Experimentally, CuFeS2 (I-42d) has a formation enthalpy of -45.5 kcal/mol (298 K).
Q: What does DFT (LDA) give for copper iron sulfide (space group P-4m2) (remark: doubtful)?
A: The E_f is -0.42 eV/atom.

Task: estimate the SG4 result for Zr3TaSn2 (space group P-3m1).
Answer: E_f -0.44 eV/atom

Task: estimate the DFT-r2SCAN result for V4CrRu3 (space group P4/mmm) (remark: doubtful: it includes the strain energy of another functional's geometry).
Answer: E_f -0.25 eV/atom

Task: estimate the DFT-PBEsol result for ZrCoNi6 (space group P4/mmm).
Answer: E_f -0.16 eV/atom

Task: estimate the optB88-vdW result for Al6N5As (space group R3) (remark: doubtful: it includes the strain energy of another functional's geometry).
Answer: E_f -1.27 eV/atom

Q: What does rev-vdW-DF2 give for SnGeO3 (space group P21/c)?
A: The E_f is -1.61 eV/atom.

Task: estimate the DFT-HSE06 result for BaSrCaFeO6 (space group P42/mmc) (remark: doubtful: it includes the strain energy of another functional's geometry).
Answer: E_f -2.05 eV/atom

Task: estimate the DFT-r2SCAN result for CoPtNi2Si4 (space group Amm2) (Amm2 order with 50% unlike pairs).
Answer: E_f -0.30 eV/atom

Task: estimate the DFT (LDA) result for Ba2RuZnN (space group P4/mmm) (remark: doubtful: it includes the strain energy of another functional's geometry).
Answer: E_f -0.35 eV/atom

Task: estimate the DFT-PBEsol result for SrFeSb2O6 (space group R3).
Answer: E_f -1.63 eV/atom

Q: What does AM05 give for FeCo3 (space group P63/mmc) (remark: doubtful: it includes the strain energy of another functional's geometry)?
A: The E_f is 0.07 eV/atom.

Q: What does SevenNet-0 (machine-learned potential) give for RbIn3I4 (space group Cmmm)?
A: The E_f is -0.85 eV/atom.